Simulation summary

## RuAl (space group Pm-3m), Rh on Ru's site
RPBE results
remark: not checked against measurements
formation energy relative to the most stable Rh site in the extreme Ru-rich limit, where a native defect has zero formation energy: 0.00 eV
formation energy relative to the most stable Rh site in the extreme Al-rich limit, where a native defect has zero formation energy: 0.00 eV
formation energy relative to the most stable Rh site, at the midpoint of the chemical potential range: 0.00 eV

## CoSi2 (space group #225), Rh interstitial defect (Rh_i)
r2SCAN results
remark: not checked against measurements
formation energy relative to the most stable Rh site in the extreme Co-rich limit, where a native defect has zero formation energy: 0.25 eV
formation energy relative to the most stable Rh site in the extreme Si-rich limit, where a native defect has zero formation energy: 1.19 eV
formation energy relative to the most stable Rh site, at the midpoint of the chemical potential range: 0.72 eV